First-principles data

We ran r2SCAN meta-GGA on an H on metal at an O vacancy holding one H (charge -1; with two electrons trapped on metals) in In-Ga-Zn oxide (amorphous, 5:1:6 metal atomic ratio) (remark: such values missed their lab check, which had only other elements; a learned potential made the glass; most sites may ionize in a larger cell; some sites aren't minima in HSE06; some sites include a lasting rearrangement of the glass; most sites are probably less stable than at charge +1) and found that its size of the quadrupole coupling C_Q of ²H (mean over the 10 sites where it's bonded to 1 In and 1 Zn) is 0.060 MHz and its size of the quadrupole coupling C_Q of ²H (mean over the 3 sites where it's bonded to 2 Zn) is 0.073 MHz.
We ran r2SCAN meta-GGA on an H on metal at interstitial H (charge -1) in amorphous Ga-Zn mixed oxide with a molar Ga-to-Zn ratio of 1:5 (remark: such values missed their lab check, which had only other elements; a learned potential made the glass; some sites include a lasting rearrangement of the glass; most sites probably have a lower form) and found that its size of the quadrupole coupling C_Q of ²H (mean over 27 sites) is 0.063 MHz, its size of the quadrupole coupling C_Q of ²H (lowest of 27 sites) is 0.036 MHz, its size of the quadrupole coupling C_Q of ²H (highest of 27 sites) is 0.095 MHz, its scatter (1σ) of the size of the quadrupole coupling C_Q of ²H (over 27 sites) is 0.017 MHz, its size of the quadrupole coupling C_Q of ²H (mean over the 18 sites where it's bonded to 2 Zn) is 0.063 MHz and its size of the quadrupole coupling C_Q of ²H (mean over the 4 sites where it's bonded to 3 Zn) is 0.055 MHz.
When an H on metal at an O vacancy holding two H (charge +2) in amorphous In-Ga-Zn oxide (In:Ga:Zn = 1:1:2) is calculated with r2SCAN meta-GGA (remark: such values missed their lab check, which had only other elements; a learned potential made the glass; some sites include a lasting rearrangement of the glass), the size of the quadrupole coupling C_Q of ²H (mean over 8 sites) is 0.047 MHz, the size of the quadrupole coupling C_Q of ²H (lowest of 8 sites) is 0.032 MHz, the size of the quadrupole coupling C_Q of ²H (highest of 8 sites) is 0.066 MHz and the scatter (1σ) of the size of the quadrupole coupling C_Q of ²H (over 8 sites) is 0.012 MHz.
We ran LAK on r2SCAN geometries on a hydroxyl's H at interstitial H (charge +1) in amorphous In-Ga oxide (In:Ga = 1:2) (remark: such values missed their lab check, which had only other elements; a learned potential made the glass; some sites aren't minima in HSE06; some sites include a lasting rearrangement of the glass) and found that its size of the quadrupole coupling C_Q of ²H (mean over the 10 sites where its O is bonded to 1 In and 1 Ga) is 0.240 MHz and its size of the quadrupole coupling C_Q of ²H (mean over the 4 sites where its O is bonded to 1 In and 2 Ga) is 0.216 MHz.
When a hydroxyl's H at interstitial H (charge +1) in amorphous InGaZnO4 (a-InGaZnO4) is calculated with HSE06 on r2SCAN geometries (remark: such values missed their lab check, which had only other elements; a learned potential made the glass; some sites aren't minima in HSE06; some sites include a lasting rearrangement of the glass), the size of the quadrupole coupling C_Q of ²H (mean over the 4 sites where its O is bonded to 2 In) is 0.253 MHz, the size of the quadrupole coupling C_Q of ²H (mean over the 7 sites where its O is bonded to 2 In and 1 Ga) is 0.262 MHz and the size of the quadrupole coupling C_Q of ²H (mean over the 9 sites where its O is bonded to 1 In and 1 Ga) is 0.194 MHz.
When a hydroxyl's H at interstitial H (charge +1) in amorphous In-Ga-Zn oxide (In:Ga:Zn = 4:1:1) is calculated with HSE06 on r2SCAN geometries (remark: such values missed their lab check, which had only other elements; a learned potential made the glass; some sites aren't minima in HSE06; some sites include a lasting rearrangement of the glass), the size of the quadrupole coupling C_Q of ²H (mean over 30 sites) is 0.233 MHz, the size of the quadrupole coupling C_Q of ²H (lowest of 30 sites) is 0.138 MHz, the size of the quadrupole coupling C_Q of ²H (highest of 30 sites) is 0.311 MHz, the scatter (1σ) of the size of the quadrupole coupling C_Q of ²H (over 30 sites) is 0.047 MHz, the size of the quadrupole coupling C_Q of ²H (mean over the 4 sites where its O is bonded to 2 In) is 0.229 MHz and the size of the quadrupole coupling C_Q of ²H (mean over the 4 sites where its O is bonded to 2 In and 1 Ga) is 0.236 MHz.
We ran HSE06 on r2SCAN geometries on an H on metal at an O vacancy holding one H (charge -1; with two electrons trapped on metals) in In-Ga-Zn oxide (amorphous, 4:2:3 metal atomic ratio) (remark: such values missed their lab check, which had only other elements; a learned potential made the glass; most sites may ionize in a larger cell; some sites include a lasting rearrangement of the glass; most sites are probably less stable than at charge +1) and found that its size of the quadrupole coupling C_Q of ²H (mean over 23 sites) is 0.061 MHz, its size of the quadrupole coupling C_Q of ²H (lowest of 23 sites) is 0.027 MHz, its size of the quadrupole coupling C_Q of ²H (highest of 23 sites) is 0.091 MHz, its scatter (1σ) of the size of the quadrupole coupling C_Q of ²H (over 23 sites) is 0.017 MHz, its size of the quadrupole coupling C_Q of ²H (mean over the 3 sites where it's bonded to 1 Ga) is 0.077 MHz and its size of the quadrupole coupling C_Q of ²H (mean over the 5 sites where it's bonded to 1 Ga and 1 Zn) is 0.065 MHz.
We ran HSE06 on r2SCAN geometries on an H on metal at an O vacancy holding one H (charge +1) in In-Ga-Zn oxide (amorphous, 5:1:3 metal atomic ratio) (remark: such values missed their lab check, which had only other elements; a learned potential made the glass; some sites aren't minima in HSE06; some sites include a lasting rearrangement of the glass) and found that its size of the quadrupole coupling C_Q of ²H (mean over the 3 sites where it's bonded to 1 In and 1 Zn) is 0.058 MHz.